Calculated properties

* orthorhombic TiW3 (space group #71), (112) slab, top layer TiW3, then TiW3: r2SCAN surface formation energy 3.08 J m⁻²
* norsethite barium magnesium carbonate (space group #166), (0001) slab, top layer half a plane of Ba, then CO3: r2SCAN surface formation energy 0.74 J m⁻²
* triclinic C16H12NiO12 (space group #2), (011) slab, top layer O, then H and CH: r2SCAN+rVV10 surface formation energy 0.29 J m⁻²
* orthorhombic MnGaSe3 (space group #62), (001) slab, top layer Se, then Se and Mn: r2SCAN surface formation energy 0.07 J m⁻²
* cubic Nb3Au (space group #223), (110) slab, top layer half a plane of Au, then Nb: r2SCAN surface formation energy 2.46 J m⁻²
* monoclinic La3AlCrS7 (space group #4), (10-1) slab, top layer S, then S and La: r2SCAN surface formation energy 0.75 J m⁻²
* hexagonal dipotassium hexafluoromanganate (space group #186), (10-10) slab, top layer half a plane of K, then F: r2SCAN+U surface formation energy 0.29 J m⁻²
* orthorhombic YRh3Si2 (space group #74), (110) slab, top layer half a plane of Rh, then Si: r2SCAN surface formation energy 2.14 J m⁻²
* rhombohedral dibismuth trisulfate (space group #148), (01-12) slab, top layer O, then O, O, O and 2 S: r2SCAN surface formation energy 0.20 J m⁻²
* LaRhS3 (space group Pnma), (101) surface, ending in S over La: r2SCAN surface formation energy 0.94 J m⁻²
* hexagonal V4GeC2As (space group #187), (0001) slab, top layer half a plane of As, then V: r2SCAN surface formation energy 1.44 J m⁻²
* orthorhombic HgCdS2 (space group #31), (100) slab, top layer HgCdS2, then HgCdS2: r2SCAN+rVV10 surface formation energy 0.43 J m⁻²